GFN1-xTB (tight binding) gives CuAu-ordered GaAlAs2 [P-4m2] (+1% uniaxial strain along [001]) a lowest optical phonon frequency at Γ (imaginary shown as negative) of 57.32 cm⁻¹.